DFT results

- IrRh₂Ti₃ (P4/mmm): r²SCAN field gradient Vzz (Rh) 4.93 ×10²¹ V/m², field gradient's asymmetry (Rh) 0.00
- Ba3BiTe (P21/m): r2SCAN+rVV10 field gradient Vzz (Bi) -17.3 ×10²¹ V/m², field gradient's asymmetry (Bi) 0.09, quadrupole coupling size (Bi) 177 MHz, highest NQR line (Bi) 29.4 MHz, field gradient Vzz (Te) 1.56 ×10²¹ V/m², field gradient's asymmetry (Te) 0.51
- BiKMgSe₃ (P2₁/m): r2SCAN+rVV10 field gradient Vzz (K) -0.26 ×10²¹ V/m², field gradient's asymmetry (K) 0.29, quadrupole coupling size (K) 0.386 MHz, highest NQR line (K) 0.196 MHz, field gradient Vzz (Bi) -14.3 ×10²¹ V/m², field gradient's asymmetry (Bi) 0.18
- Ruddlesden–Popper NaO₄SmTi (P4/nmm): r²SCAN field gradient Vzz (Na) -0.33 ×10²¹ V/m², field gradient's asymmetry (Na) 0.00, quadrupole coupling size (Na) 0.838 MHz, highest NQR line (Na) 0.419 MHz, field gradient Vzz (Ti) 2.33 ×10²¹ V/m², field gradient's asymmetry (Ti) 0.00
- C6H11BrO2 (P21/c): r2SCAN+rVV10 field gradient Vzz (Br) 67.5 ×10²¹ V/m², field gradient's asymmetry (Br) 0.01, quadrupole coupling size (Br) 504 MHz, highest NQR line (Br) 252 MHz
- Cu₂Ge₄HfV (P4mm): r²SCAN field gradient Vzz (Hf) 3.35 ×10²¹ V/m², field gradient's asymmetry (Hf) 0.00, quadrupole coupling size (Hf) 273 MHz, highest NQR line (Hf) 58.5 MHz, field gradient Vzz (V) -2.45 ×10²¹ V/m², field gradient's asymmetry (V) 0.00
- AgCl₆K₃Tl₂ (C2/m): r2SCAN+rVV10 field gradient Vzz (Tl) 2.90 ×10²¹ V/m², field gradient's asymmetry (Tl) 0.32, field gradient Vzz (Ag) -2.13 ×10²¹ V/m², field gradient's asymmetry (Ag) 0.15
- Sc2Fe3Co (P63/mmc): r²SCAN field gradient Vzz (Co) -5.93 ×10²¹ V/m², field gradient's asymmetry (Co) 0.00, quadrupole coupling size (Co) 60.2 MHz, highest NQR line (Co) 12.9 MHz
- C₁₄H₁₈Br₂N₂S₂ (P-1): r2SCAN+rVV10 field gradient Vzz (N) -7.72 ×10²¹ V/m², field gradient's asymmetry (N) 0.01, quadrupole coupling size (N) 3.82 MHz, highest NQR line (N) 2.87 MHz, field gradient Vzz (S) 16.3 ×10²¹ V/m², field gradient's asymmetry (S) 0.61
- Al₄MgNi₁₅ (P4/mmm): r²SCAN field gradient Vzz (Mg) 0.16 ×10²¹ V/m², field gradient's asymmetry (Mg) 0.00, quadrupole coupling size (Mg) 0.787 MHz, highest NQR line (Mg) 0.236 MHz
- Ti3CoAl2C (Fd-3m): r²SCAN field gradient Vzz (C) -0.10 ×10²¹ V/m², field gradient's asymmetry (C) 0.00
- GdLaSi₃Zn₆ (P-6): r²SCAN field gradient Vzz (La) -4.33 ×10²¹ V/m², field gradient's asymmetry (La) 0.00, quadrupole coupling size (La) 21.6 MHz, highest NQR line (La) 4.62 MHz, field gradient Vzz (Gd) -3.50 ×10²¹ V/m², field gradient's asymmetry (Gd) 0.00
- As₂BaPt (P2/m): r2SCAN+rVV10 field gradient Vzz (Ba) -3.83 ×10²¹ V/m², field gradient's asymmetry (Ba) 0.06, quadrupole coupling size (Ba) 21.8 MHz, highest NQR line (Ba) 10.9 MHz, field gradient Vzz (As) 17.9 ×10²¹ V/m², field gradient's asymmetry (As) 0.20
- AsO₄Pm (I4₁/amd): r²SCAN field gradient Vzz (As) -3.57 ×10²¹ V/m², field gradient's asymmetry (As) 0.00, quadrupole coupling size (As) 26.9 MHz, highest NQR line (As) 13.4 MHz, field gradient Vzz (O) 12.7 ×10²¹ V/m², field gradient's asymmetry (O) 0.07
- FSiSr (R-3m): r²SCAN field gradient Vzz (Sr) 0.61 ×10²¹ V/m², field gradient's asymmetry (Sr) 0.00, quadrupole coupling size (Sr) 4.51 MHz, highest NQR line (Sr) 0.751 MHz, field gradient Vzz (Si) -3.29 ×10²¹ V/m², field gradient's asymmetry (Si) 0.00
- Ba2AuGaN (P21/m): r2SCAN+rVV10 field gradient Vzz (Ga) -17.5 ×10²¹ V/m², field gradient's asymmetry (Ga) 0.42, quadrupole coupling size (Ga) 72.5 MHz, highest NQR line (Ga) 37.3 MHz, field gradient Vzz (N) -0.88 ×10²¹ V/m², field gradient's asymmetry (N) 0.71